[TASK] near-interface oxygen vacancy in a-HfO₂/a-InGaZn₄O₇, distance to interface 2 = 4.0 Å, in a-InGaZn₄O₇, nearest neighbors 1 × Ga, 2 × Zn (remark: one site in one model; shallow levels aren't counted; includes a wider rearrangement of the stack; a lower structure may be missing): equilibrium trap charge state with E_F at E_v of a-InGaZn₄O₇ = 2 e, stable charge state at the CBM of amorphous InGaZn₄O₇ = 0.00 e
[HSE06] interstitial O near the interface of amorphous Al2O3 on amorphous InGaZn4O7, 2.3 Å into the amorphous Al2O3 from interface 2, bonded to 3 Al at charge 0, bonded to 3 Al at charge -2 (remark: one site in one model; shallow levels aren't counted; the defect moves or rebonds away from this site): equilibrium trap charge state with E_F at E_v of a-InGaZn₄O₇ = 0.00 e, stable charge state at the CBM of amorphous InGaZn₄O₇ = -2 e